Simulation summary

## ZrO2 + 3.12 at.% Zn (cation basis), orthorhombic Pbca, antipolar, with 1.56% of O sites empty to balance the dopant charge, -2% biaxial strain relative to the polar phase's (111) plane, lowest-energy orientation for this phase, one Zr31ZnO63 SQS cell
r2SCAN+rVV10 results
average QTAIM atomic charge of Zn: 1.37 e
average QTAIM atomic charge of Zr: 2.68 e
average QTAIM atomic charge of O: -1.34 e

## zinc blende ZnO with Li on 25% of the cation sites and In on 25% of the cation sites, stress-free, one quasi-random Zn24Li12In12O48 cell
r2SCAN+rVV10 results
average QTAIM atomic charge of Zn: 1.26 e
average QTAIM atomic charge of In: 1.80 e
average QTAIM atomic charge of Li: 0.89 e
average QTAIM atomic charge of O: -1.30 e

## vacancy-compensated Na-doped zinc-blende ZnO (4.17% of cation sites substituted, 2.08% of O sites vacant), σ = 0, single SQS configuration, Zn46Na2O47
r2SCAN+rVV10 results
average QTAIM atomic charge of Zn: 1.27 e
average QTAIM atomic charge of Na: 0.86 e
average QTAIM atomic charge of O: -1.28 e

## wurtzite ZnS with Mg on 41.7% of the cation sites, stress-free, one quasi-random Zn28Mg20S48 cell
r2SCAN+rVV10 results
average QTAIM atomic charge of Zn: 0.97 e
average QTAIM atomic charge of Mg: 1.67 e
average QTAIM atomic charge of S: -1.27 e